1. Sr3CaO12 in C2, #5, shear strain of +5.4% between the [010] and [001] directions: DFT (PBEsol) electron effective mass 1.37 electron masses